DFT results

HSE06 run on Bi3SbO7 (P-1) finished: HSE06 Fermi surface complexity factor for electrons = 2, effective mass m* of electrons along the axis of smallest mass from the HSE06 hybrid functional = 0.73 m₀, HSE06 conduction-band effective mass in the heavy-mass direction = 1.88 m₀, smallest HSE06 direct gap between the first and second conduction bands near the band edge = 0.20 eV, assured electron Fermi-surface complexity factor Nv*K* at the HSE06 level = 2, assured electron density-of-states effective mass (HSE06) = 1.58 m₀
HSE06 run on Tl2ZnSnS4 (I-42m) finished: HSE06 Fermi surface complexity factor for electrons = 1.1, effective mass m* of electrons along the axis of smallest mass from the HSE06 hybrid functional = 0.21 m₀, HSE06 conduction-band effective mass in the heavy-mass direction = 0.56 m₀, smallest HSE06 direct gap between the first and second conduction bands near the band edge = 2.13 eV, assured electron Fermi-surface complexity factor Nv*K* at the HSE06 level = 1.1, assured electron density-of-states effective mass (HSE06) = 0.39 m₀